Computed values

According to transition-state theory on optB88-vdW//r²SCAN+rVV10, the reaction [I]* + HfCp(NMe2)3 → NMe2* + [I]Hf(C5H5)(NMe2)2 (HfCp(NMe2)3 = (cyclopentadienyl)tris(dimethylamido)hafnium) at a full inhibitor layer of iodoethane (bound by EtI → C2H4* + I* + ½ H2; 2.5 per nm²) on clean Ru(0001) (1.57 nm² cell, gas at 10 Pa) (remark: not checked against measurements; from a constrained structure, not a true saddle; with estimated vibrations) has a lg(k/s⁻¹) for the reaction starting from the adsorbed state, 250 °C of -12.8.
According to DFT (r2SCAN), Co<sub>Nb</sub> in Nb<sub>4</sub>N<sub>3</sub> (I4/mmm, No. 139) (the lowest of the inequivalent sites) has a Bader charge on Co of 0.54 e, a local magnetic moment on Co of 1.96 Bohr magnetons, a relaxation volume ΔV<sub>rel</sub> of -2.5 Å3, a shortest Co-N interatomic distance of 2.21 Å and a shortest Co-Nb interatomic distance of 2.84 Å.
At the HISS level, an N vacancy with added H near the interface of pseudomorphic Al0.25Ga0.75N on GaN(0001) (1.6 Å into the GaN from interface 1, the Ga face, (0001), of GaN against Al0.25Ga0.75N) (remark: one site in one model; its depth differs with its charge; not checked against measurements) shows a detachment energy of hydrogen as a free atom, with the charge state staying at +1 of 1.30 eV.
According to PBE0-D3(BJ)//ωB97X-D3(BJ), the gas-phase dissociative electron attachment e⁻ + Co(SiCl3)(CO) → Co(CO) + SiCl3⁻ (remark: not checked against measurements) has a thermochemical onset at 0 K of 0.21 eV.
At the RPBE//r²SCAN+rVV10 level, (0001)-oriented α-phase Al<sub>2</sub>O<sub>3</sub> (initially adsorbate-free) with 2 F substituted per O removed, at 0.7 O removed per nm² (1.37 nm² cell) shows a modification-induced vacuum level shift, measured against the potential deep inside the slab of 0.55 eV.
According to r²SCAN+rVV10, perovskite SrTiO<sub>3</sub> with 2 Sr replaced by Ca in a supercell of 8 formula units (one quasi-random cell, stress-free, space group Pmm2, pseudocubic axes a ≤ b ≤ c) (remark: not checked against measurements) has a lattice parameter a of 3.868 Å, a unit-cell dimension b of 3.872 Å, a c-axis length of 3.902 Å and a V<sub>cell</sub>/Z of 58.45 Å3.
At the DFT (LDA) level, dysprosium-doped wurtzite AlN (25% of cation sites) (stress-free, one quasi-random Al36Dy12N48 cell, single domain) (remark: not checked against measurements) shows an elastic stiffness C<sub>11</sub> of 284 GPa, an elastic stiffness C<sub>12</sub> of 138 GPa, an elastic stiffness C<sub>13</sub> of 124 GPa, an elastic stiffness C<sub>33</sub> of 257 GPa and an elastic stiffness C<sub>44</sub> of 82 GPa.
At the transition-state theory on r²SCAN+rVV10 level, the reaction Mo(NMe2)4 → Mo(NMe2)3* + NMe2* (with one of the surface's O pulled off it and onto the Mo; Mo(NMe2)4 = tetrakis(dimethylamido)molybdenum) on native oxide of molybdenum, modeled as amorphous MoO<sub>3</sub> with 4.1 OH per nm² (1.46 nm² cell, gas at 10 Pa) (remark: this method missed its lab check on sticking probabilities; from a constrained structure, not a true saddle; its electronic state is in doubt; one patch of a glass that a learned potential made; other bonds change too; with estimated vibrations) shows a log10 of net reaction events per site per second at 150 °C, disregarding competing reactions of -11.4, a log10 of net reaction events per site per second at 250 °C, disregarding competing reactions of -6.8, a log10 of net reaction events per site per second at 350 °C, disregarding competing reactions of -3.8 and a log10 of net reaction events per site per second at 450 °C, disregarding competing reactions of -1.6.
According to scalar-relativistic Hartree-Fock, the isolated neutral Ti–Ti diatomic system (lowest electronic state found, relative to the separate atoms) (remark: not checked against measurements) has a V(r = 1.1 Å) of 47.78 eV, a V(r = 1.2 Å) of 31.95 eV, a V(r = 1.3 Å) of 21.34 eV, a V(r = 1.4 Å) of 14.61 eV, a V(r = 1.5 Å) of 10.58 eV and a V(r = 1.6 Å) of 8.033 eV.
At the DFT (LDA) level, lanthanum-doped wurtzite GaN (33.3% of cation sites) ((0001) film at -1% biaxial strain, one quasi-random Ga32La16N48 cell) (remark: not checked against measurements) shows a longitudinal wave velocity along the c axis at constant electric displacement of 5.94 km s⁻¹.
According to LAK on r²SCAN geometries, an O atom (bonded to 3 Ga at 1.80 to 1.93 Å) in amorphous phase of In-Ga-Zn-O with 1:3:2 cation stoichiometry (defect-free, quenched sample 7) (remark: such values missed their lab check; a learned potential made the glass) has a ¹⁷O quadrupolar coupling constant C_Q of 4.64 MHz.
According to ωB97X-D3(BJ), gaseous Ta(vinyl)F4⁻ (doublet, anion of: tetrafluoro(vinyl)tantalum) has a distance from the tantalum centre to a ligand carbon atom of 2.043 Å, a shortest Ta–F bond length (central atom to ligand) of 1.911 Å, a maximum Ta–F distance (central atom to ligand) of 1.975 Å, a smallest ∠(C–Ta–F) of 102 degrees, a maximum C-Ta-F angle of 105 degrees and a smallest angle subtended at tantalum by two bonded fluorine atoms of 86 degrees.
According to r²SCAN with semicore states, an In atom (bonded to 6 O at 2.18 to 2.26 Å) in amorphous phase of In-Ga-Zn-O with 3:1:2 cation stoichiometry (defect-free, quenched sample 2) (remark: such values missed their lab check, which had only other elements; a learned potential made the glass) has a ¹¹⁵In quadrupole coupling C_Q (eQV_zz/h) of 116 MHz.
At the r²SCAN+rVV10 level, the reaction H2 → H* + H* (with one H going to the surface's N) on bare tetragonal W2N(001), of the β-Mo2N type (1.46 nm² cell) (remark: the slab has a lower form) shows a Bader charge of the reacting W atom at the transition state of 0.78 e and a Bader charge of the reacting N atom at the transition state of -1.60 e.
At the r²SCAN on HSE06 geometries level, interstitial vanadium (V, which isn't a vacancy) in diamond cubic Si (Fd-3m) (charge +2, spin 3/2, about Td symmetry, nucleus: Si with 4 Si at 2.35 to 2.36 Å, 5.96 Å from the atom with the most spin, mean of 12 alike) shows a net unpaired spin inside the atomic Voronoi polyhedron of 0.004 electrons.
According to r²SCAN+rVV10, (Al_Hf, V_O) defect pair at the 180° domain wall parallel to (010) in the polar orthorhombic Pca2₁ phase of HfO<sub>2</sub> (with the tetragonal pattern kept and the polar layers in register, charge +1, defect at (0, 0, 0) and (0.25, -0.25, -0.25) of the non-polar parent's cell, 3-fold O site, one defect per 53 Å² of wall) has a shortest Al bond length at the most stable site at the domain wall of 1.83 Å, a q<sub>Bader</sub>(Al) at the most stable domain-wall site of 2.58 e, a d<sub>min</sub>(Al) in the preferred domain of 1.82 Å and a Q<sub>B</sub>(Al), lower-energy domain of 2.58 e.
According to DFT (r2SCAN), an O atom (bonded to 3 Zn; to 1 In and 3 Zn without the defect; 3.46 Å from the defect) at interstitial H (charge +1; as a hydroxyl; nearest metals Zn at 2.3 Å, Zn at 2.4 Å, Zn at 2.4 Å, In at 2.5 Å and Zn at 2.6 Å) in amorphous phase of In-Ga-Zn-O with 1:1:4 cation stoichiometry (remark: not checked against measurements; a learned potential made the glass; includes a lasting rearrangement of the glass; without the cell's charged background, about 0.2 eV higher per unit of positive charge; with the core hole its sign may differ) has an O 1s binding energy shift in the initial-state approximation, relative to the O mean in the pristine film of -0.16 eV and an O 1s BE shift (initial state only, same atom, defective minus pristine) of -0.03 eV.
At the optB88-vdW//PBE0-D3(BJ) level, the gas-phase reaction RuH2(PF3)4 → Ru(PF3)4 + H2 (remark: not checked against measurements) shows a heat of reaction, ΔH, at 298 K of 129.2 kJ mol⁻¹.
At the ωB97X-D3(BJ) level, gaseous SiH(NEt2)2⁺ (singlet, cation of: bis(diethylamido)hydridosilicon) shows a distance from the silicon centre to a ligand hydrogen atom of 1.466 Å, a distance from the silicon centre to a ligand nitrogen atom of 1.648 Å, an angle H-Si-N of 116 degrees and a nitrogen–silicon–nitrogen angle of 128 degrees.
According to DFT (LDA), rutile-phase TiO<sub>2</sub> containing 1 Al in place of Ti and 1 F in place of O per 8 formula units (lowest arrangement found, (110) film clamped to the lattice of MoO2, space group P1, the ideal rutile cell's axes a ≤ b, single domain at 0 K and fixed strain) (remark: the same calculation in r2SCAN+rVV10 missed its lab check; the cell is polar, so this may be a frozen ferroelectric's response; r2SCAN+rVV10 missed a lab check of how strain shifts anatase's soft mode; undoped rutile TiO2 comes out much too soft) has an induced out-of-plane polarisation at a field of 1 MV/cm, in the softer sense of 3.96 μC/cm2 and an out-of-plane energy storage density at 1 MV/cm (softer polarity) of 1.98 J/cm³.
According to PBEsol on HSE06 geometries, the C<sub>Si</sub>–Sn<sub>Si</sub> pair in quartz (silica) (P3<sub>2</sub>21, No. 154) (charge +1, spin 1/2, about C1 symmetry, nucleus: Si with 4 O at 1.61 to 1.62 Å, 4.16 Å from the atom with the most spin) has a net unpaired spin inside the atomic Voronoi polyhedron of 0.001 electrons.
According to HSE06 (partly with r²SCAN force constants) + T-matrix and Boltzmann transport, a vacant O lattice site in indium gallium zinc oxide (R3m, No. 160) (ordered model, (1 Ga + 3 Zn)-coordinated O site, charge +2, no free-carrier scattering, 1e20 defects/cm³) (remark: the same calculation in r2SCAN missed its lab check on dopants that give free carriers; the defect's scattering is probably a little low; the real, disordered material conducts heat much less well; a lower structure may have been missed; this charge state may not be the stable one) has an avg. phonon-defect relaxation rate 1/τ<sub>def</sub> (f = 0.5 THz) of 0.083 ns⁻¹, an avg. phonon-defect relaxation rate 1/τ<sub>def</sub> (f = 1 THz) of 1.3 ns⁻¹, an avg. phonon-defect relaxation rate 1/τ<sub>def</sub> (f = 1.5 THz) of 7.1 ns⁻¹, an avg. phonon-defect relaxation rate 1/τ<sub>def</sub> (f = 2 THz) of 42 ns⁻¹, an avg. phonon-defect relaxation rate 1/τ<sub>def</sub> (f = 3 THz) of 89 ns⁻¹ and an avg. phonon-defect relaxation rate 1/τ<sub>def</sub> (f = 4 THz) of 73 ns⁻¹.
At the r²SCAN+rVV10 level, lanthanum- and gadolinium-doped Pca2_1 HfO<sub>2</sub> with the two dopants on 6.25% and 6.25% of the cation sites respectively and 3.12% of the O sites vacant for charge compensation (stress-free, one quasi-random Hf28La2Gd2O62 cell, uniform polarization reversal with the polar and spacer layers swapping roles) (remark: includes an atom's hop to another site; 4f levels left out) shows a cell volume per cation at the saddle point of 34.34 Å3 and a calculated band-gap energy (at the transition state) of 4.47 eV.
According to transition-state theory on rev-vdW-DF2//r²SCAN+rVV10, the reaction RuO4 → RuO3* + O* at a full inhibitor layer of pivalic acid (bound by tBuCOOH → C5H9O2* + ½ H2; 3.4 per nm²) on clean Cu(111) (1.48 nm² cell, gas at 10 Pa) (remark: not checked against measurements; from a constrained structure, not a true saddle; the inhibitors move aside, over an unknown barrier; with estimated vibrations) has an Arrhenius activation energy for reaction from the adsorbed state (250 °C) of 0.90 eV, a lg(k/s⁻¹) for the reaction starting from the adsorbed state, 250 °C of 4.6, a log10(k_−1/s⁻¹) for the reverse step at 250 °C of 9.4 and a log10 of the one-way (forward) rate per site in s⁻¹ at 250 °C, with no reverse reaction of 4.1.